rev-vdW-DF2 run on silicon (001) (clean, 2x1 reconstruction), band of the rock of CH3 bonded to Si (mixed with the wag of SiH2 bonded to C and Ge; the lower in wavenumber of 2 such; one mode per cell) at the reacting site after the step SiH3CH3(g) → SiH2CH3* + H* (at neighbouring atoms of two dimers in one row (bare Si and bare Ge)), lateral cell size 2.4 nm² (remark: the product may have lower forms) finished: harmonic wavenumber = 827 cm-1